DFT results

r2SCAN run on NaAgLi2ZrO4 in Cm (remark: doubtful: the cell and its end members may not have kept one structure) finished: energy of mixing from Na2Li2ZrO4 and Ag2Li2ZrO4 in the C2/m structure = 2.531 meV/atom